First-principles data

Formula & Symmetry & Theory & Cell volume per atom [Å^3/atom] \\
\hline
Lu2Pd4TlBi & P4/mmm & DFT (r2SCAN) & 19.4 \\